an O vacancy with added NH near the interface of amorphous SiO2 on amorphous InGaZnO4 (model 2) (0.5 Å into the amorphous InGaZnO4 from interface 1) was studied in DFT-HSE06 (remark: one site in one model; one charge is only metastable; the passivant doesn't stay bonded at the defect; includes a wider rearrangement of the stack; an unsure charge correction; this method missed its lab check), where its transition level above valence band of amorphous InGaZnO4 (+5/+4) equals 4.10 eV.